DFT results

When an H atom (neighbours Ga at 1.65 Å (which has 3 O), Zn at 1.76 Å (3 O); nearest O at 2.56 and 2.62 Å) at an O vacancy holding one H (charge -1; as H on metal; the missing O was bonded to 1 In, 1 Ga and 1 Zn; nearest metals Ga at 1.8 Å, Zn at 2.1 Å, In at 2.3 Å, Zn at 2.9 Å and Zn at 3.2 Å) in amorphous InGaZnO₄ with a low mass density of 5.24 g cm⁻³ is calculated with LAK on r2SCAN geometries (remark: such values missed their lab check, which had only other elements; a learned potential made the glass; it may ionize in a larger cell; metals trap two of the electrons, and in HSE06 such forms are almost never as stable as charge +1), the ²H quadrupole coupling constant C_Q is 0.082 MHz and the quadrupolar asymmetry is 0.18.
We ran r2SCAN+rVV10 on the reaction C=C + H2O → C(OH)-CH of one molecule with one C=C bond in amorphous carbon hydrogenated to 36 at.% H (model composition C₉₆H₅₄) (at one 1.34 Å bond picked as typical, with the attacked C bonded to 1 H and 2 C, and the double bond's other C to 1 H and 2 C at angles of 119° and 121° to the bond, before the molecule comes) (remark: the glass is a bond-switching model) and found that its Bader charge on the attacked C atom is -0.23 e and its Bader charge of the double bond's other C is 0.11 e.